Computed values

Al/Rh-terminated RhAl(110) with adsorbed Al(CH$_{2}$CHCH$_{2}$)I$_{2}$ by rev-vdW-DF2 (remark: some starts fell apart, so it may be short-lived) → shortest Al–Rh bond length between adsorbate and surface 2.37 angstrom, nearest-neighbor distance from adsorbate Al to surface Al 3.08 angstrom, shortest C–Rh bond length between adsorbate and surface 2.39 angstrom, shortest I–Rh bond length between adsorbate and surface 2.77 angstrom, shortest I–Al bond length between adsorbate and surface 3.23 angstrom, longest carbon-carbon bond length in the adsorbate 1.46 angstrom
Al(acac) adsorbed on Rh(211), acac: acetylacetonate by rev-vdW-DF2 → shortest Al–Rh bond length between adsorbate and surface 2.47 angstrom, shortest C–Rh bond length between adsorbate and surface 2.14 angstrom, shortest O–Rh bond length between adsorbate and surface 2.20 angstrom, longest carbon-carbon bond length in the adsorbate 1.50 angstrom, longest aluminum-oxygen bond length in the adsorbate 1.89 angstrom, longest carbon-oxygen bond length in the adsorbate 1.36 angstrom